First-principles data

Q: What does DFT-HSE06 give for orthorhombic thallium metaphosphate [Pnma]?
A: The calculated minimum direct energy gap is 5.35 eV.